Calculated properties

| Crystal | Space group | System | Functional | Remark | Result | measured |
|---|---|---|---|---|---|---|
| tetragonal FeMoSrP₂ | I4̄m2 | - | r²SCAN | - | calculated energy band gap 0.00 eV | - |
| rhombohedral Ni₅Ba₆O₁₅ | R32 | +2% equibiaxial strain in (101̄0), other strain components zero | AK13 | - | magnetization M 0.08 Bohr magnetons per atom | - |
| tetragonal MnW₂Ti | P4/nmm | (001) biaxial strain, ε = -1.2% | r²SCAN | - | out-of-plane strain normal to (001) 1.030 % | - |
| trigonal SnAl₂CaO₆ | P3̄m1 | - | r2SCAN+D3(BJ) | - | calculated energy band gap 1.22 eV | - |
| rhombohedral CoB₂SnO₆ | R3̄ | - | r²SCAN | - | calculated energy band gap 1.86 eV | - |
| Ga4AlAs2Sb3 | Imm2 | +1% biaxial strain in the (100) plane | GGA-PBEsol | - | average volume per atom 26.6 Å³ per atom | - |
| VPtSe3Te | C2/m | - | rev-vdW-DF2 | - | E_form -0.39 eV atom⁻¹ | - |
| tetragonal Ni₂Pd₂Co | I4mm | - | PET-OMat-S (machine-learned potential) | - | lowest optical phonon frequency at Γ (imaginary shown as negative) 94.47 cm⁻¹ | - |
| Al₂ZnO₄ spinel | Fd3̄m | (111) biaxial strain, ε = +1.2% | GW (G0W0@r2SCAN) | - | calculated energy band gap 6.60 eV | - |
| monoclinic CrKO₂ | C2/m | - | vdW-DF2 | - | largest local spin magnetic moment μ_spin 2.635 μ_B | - |
| tetragonal BiIn₃Te₂ | I4/mmm | - | AM05 | - | E_form -0.18 eV atom⁻¹ | - |
| Au6InSb | I4/mmm | - | HSE | - | E_form -0.04 eV atom⁻¹ | - |
| Mn5Fe2Co3 | P4/mmm | +2% biaxial strain in the (100) plane | SevenNet-l3i5 (machine-learned potential) | - | strain energy per atom -2.480 meV per atom; mean in-plane normal stress in the tension-positive convention -1.558 GPa | - |
| trigonal In₂CuAuSb₄ | P3m1 | - | BLYP | - | calculated energy band gap 0.00 eV | - |
| MnS6F2 | C2/m | spins ferromagnetic | evGW@r2SCAN | - | calculated energy band gap 3.58 eV | - |
| rhombohedral IrS₂ | R3̄m | - | r2SCAN+D3(BJ) | - | calculated density 7.630 g/cm³; average nearest-neighbor distance 2.365 Å; a-axis lattice constant 3.500 Å; length of lattice vector c 15.78 Å; average S-site bond length (3 nearest neighbors) 2.365 Å | IrS2 (Pnma): density 8.43 g/cm³ (298 K) |
| orthorhombic LuYO₃ | Pnma | (100) biaxial strain, ε = +3% | GGA-PBEsol | - | electron band mass 0.44 m₀ | - |
| orthorhombic AlFe₂Ge | Fmm2 | ferromagnetic (010) planes stacked antiferromagnetically | GGA-PBEsol | doubtful | magnetization M 0.00 Bohr magnetons per atom | - |
| monoclinic MnCrSe₄ | C2/m | - | optPBE-vdW | - | magnetization M 0.87 Bohr magnetons per atom | - |
| Au4In3Sn3Sb2 | R3m | - | PBEsol+D3(BJ) | - | calculated energy band gap 0.00 eV | - |
| wolframite-type WFeO₄ | - | +2.25% equibiaxial strain in (001), other strain components zero | optB88-vdW | - | magnetization M 0.67 Bohr magnetons per atom | - |
| TiCrMo2C2N2 | P-3m1 | - | r²SCAN | - | magnetization M 0.11 Bohr magnetons per atom | - |
| AlGeSb | P-3m1 | - | GGA-PBEsol | - | average volume per atom 27.5 Å³ per atom | - |
| Cu5Sn | Cmmm | at 4 GPa | GAM | - | D(E) averaged from about 0.2 eV below to about 0.2 eV above E_F 0.275 states/eV per atom | - |